## clean Si(001)-2×1, band of the antisymmetric stretch of H bonded to two Si (one mode per cell) at the reacting site after the step Si2H6(g) → Si2H5* + H* (at the two atoms of one dimer (bare Si and bare Ge)), 2.4 nm² cell
r2SCAN+rVV10 results
remark: not checked against measurements; this method's intensities are noisy on Si and Ge, and weak ones by twofold or more; the product may have lower forms
IR intensity per cell with the field normal to the surface: 110 km/mol

## Q³ α-cristobalite SiO2(101) surface (4.9 SiOH nm⁻²), band of the antisymmetric N-C stretch of CH3 bonded to N (mixed with the rock of CH3 bonded to N; skeletal bend at HfH bonded to five C, N and O; one mode per cell) at the reacting site after the step O-Hf(C5H5)(NMe2)2* → O-HfH(C5H5)(NMe2)* + MeN=CH2 (earlier: HfCp(NMe2)3 binds at O-H and loses NMe2 as HNMe2), supercell cross-section 1.6 nm²
r2SCAN+rVV10 results
remark: not checked against measurements; the product may have lower forms
IR intensity per cell with the field normal to the surface: 25 km/mol